Simulation summary

Formula & Space group & System & Functional & Remark & Result \\
\hline
LiF & Fm-3m & +0.5% uniaxial strain along [001] & WC & doubtful & hole mass (harmonic mean over directions) 2.324 m_e \\
TaAlN$_2$ & P3m1 & - & HSE06+D3(BJ)-ATM & - & calculated band gap 0.00 eV \\
Al3PN2 & Cmc21 & - & PBEsol & - & shear modulus (Hill average) 79.11 GPa; Young's modulus (Hill average) 202.2 GPa; highest zone-centre vibration of the computed cell 675.1 cm⁻¹; energy of mixing from AlN and AlP in the P63mc structure 120.4 meV/atom; Poisson's ratio (Hill average) 0.278; Vickers hardness (empirical estimate) 11.95 GPa \\
3R-CaSi2 & R-3m & +1.2% uniaxial strain along [11-20] & r²SCAN & - & density of states within about 0.2 eV of the Fermi level 0.189 states/eV per atom; mean Fermi velocity 4.096 10⁵ m/s; Drude plasma energy (mean over directions) 2.147 eV; resistivity times mean free path, ρλ (mean over directions) 50.27 10⁻¹⁶ Ω m²; energy relative to the unstrained cell 1.146 meV/atom; uniaxial stress, positive in tension 1.383 GPa \\